Computed values

the second intermediate in the aqueous cleavage of the Ge-Ge bond of GeH2(GeH3)-GeH3 (a cluster model of germanium) by F⁻, 6 further explicit waters, etchant at 1 mol/L, direct path with no adduct; at this point: with the bond broken and a new group on the center
functional: ωB97M-V/SMD//B3LYP-D4
IAO partial charge of the central Ge: 0.70 e
leaving Ge atom charge (IAO): -0.39 e

Ge(SiH₃)(OH)₂-SiH₃ cluster model of SiGe at the third transition state of germanium–silicon bond scission by HF₂⁻ in water, 6 further explicit waters, etchant at 1 mol/L, associative path; at this point: 2 H transfers
functional: ωB97M-V/SMD//B3LYP-D4
IAO partial charge of the central Ge: 1.35 e
leaving Si atom charge (IAO): -0.26 e